Calculated properties

Ca2Mg3Zn (space group R-3m); DFT-r2SCAN; ρ0λ along c 11.25 10⁻¹⁶ Ω m²
tetragonal InAl2PAs2 (space group I-4m2); TM; harmonic average of the effective mass of holes over crystal directions 0.246 m_0
MgZnSe2 (space group P-4m2), +2.25% biaxial strain in the (001) plane, other dimensions held; DD-RSH-CAM; calculated minimum direct band gap 3.166 eV
rhombohedral MoSeTe (space group R3m), (0001) biaxial strain, ε = -3%; rev-vdW-DF2; strain-induced change in total energy 24.75 meV atom⁻¹; ⟨σ∥⟩ (tension positive) -5.878 GPa
BaSrPdGa (space group R3m), at 4 GPa; DFT (LDA); DOS within ~0.2 eV of EF 0.979 states/eV per atom; average Fermi velocity 3.186 10⁵ m/s
orthorhombic Mo3Cu (space group Immm), at the lattice parameters of Mo3Ag; r2SCAN+SOC; calculated E_gap 0.00 eV
tetragonal Ti3Pt4 (space group I4/mmm), at the lattice parameters of Ti3Cu4; DFT-PBEsol; DOS within ~0.2 eV of EF 0.732 states/eV per atom
rhombohedral magnesium metagermanate (space group R32); DFT-PBEsol; long-wavelength index of refraction (isotropic average) 1.967; Δn (ne − no) 0.035 [measured: MgGeO3 (phase not stated): refractive index 1.741 (at 589 nm, least principal value)]
orthorhombic Mg3Cd2O5 (space group Immm); DFT-PBEsol; V/N 10.9 Å^3/atom
La5Ag (space group P4/mmm), +2% biaxial strain in the (110) plane; DFT (LDA); calculated E_gap 0.00 eV
tetragonal Y2CuZnAs2O2 (space group P-4m2), (110) biaxial strain, ε = +0.8%; DFT (LDA); DOS within ~0.2 eV of EF 0.188 states/eV per atom; strain-induced change in total energy 1.047 meV atom⁻¹; ⟨σ∥⟩ (tension positive) 1.308 GPa
trigonal PbAg2Se2 (space group P-3m1); DFT-PBEsol; Voigt–Reuss–Hill shear modulus 18.52 GPa; VRH Young's modulus 50.56 GPa; elastic tensor component C11 87.87 GPa; elastic tensor component C12 50.10 GPa; elastic tensor component C13 49.35 GPa; elastic tensor component C33 87.23 GPa
rhombohedral KSr2O6I (space group R-3), (11-20) biaxial strain, ε = -1.5%; DFT-HSE06; calculated E_gap 4.76 eV
VIr5 (space group P4/mmm); DFT-PBEsol; DOS within ~0.2 eV of EF 0.862 states/eV per atom; Voigt–Reuss–Hill shear modulus 210.7 GPa; VRH Young's modulus 528.3 GPa; elastic tensor component C11 697.4 GPa; elastic tensor component C12 143.1 GPa; elastic tensor component C13 239.6 GPa
Hf2GaSb3 (space group P-4m2), at 6 GPa; HISS; lowest zone-centre optic mode frequency (negative when imaginary) 87.34 1/cm
tetragonal Au2Cu2SnIn (space group I4mm); DFT-r2SCAN; lowest zone-centre optic mode frequency (negative when imaginary) 40.06 1/cm
tetragonal Ta2VMoGa2 (space group P-4m2), at the lattice parameters of Hf2VMoGa2; DFT-r2SCAN; lowest zone-centre optic mode frequency (negative when imaginary) 44.48 1/cm
rhombohedral MgY2HfO6 (space group R-3); DFT-r2SCAN (remark: without LO-TO splitting); highest phonon wavenumber at q = 0 (without LO–TO splitting) 700 1/cm
orthorhombic Tl2H2I3Br (space group Fmm2), (001) biaxial strain, ε = +0.5%; DFT (LDA); V/N 28.7 Å^3/atom
trigonal YPd2As2 (space group P-3m1); DFT-r2SCAN; room-temperature resistivity 28.7 uOhm cm
HfZrNi4Al2 (space group P-6m2); DFT-r2SCAN; DOS within ~0.2 eV of EF 0.628 states/eV per atom
tetragonal Nb2Pb (space group I4/mmm); r2SCAN+SOC; V/N 19.8 Å^3/atom
NaCuC2 (space group P4/mmm), +1% biaxial strain in the (110) plane; MGGAC; calculated minimum direct band gap 1.251 eV
trigonal Sc3Sb2Te (space group P-3m1); SevenNet-0 (machine-learned potential) (remark: without LO-TO splitting); highest phonon wavenumber at q = 0 (without LO–TO splitting) 171 1/cm